formula & theory & remark & bond dissociation energy (BDE) at 0 K [eV] \\
\hline
gas-phase dissociation SiBr(OMe) → Si(OMe) + Br & B2GP-PLYP-D3(BJ)//ωB97X-D3(BJ) & not checked against measurements & 3.91 \\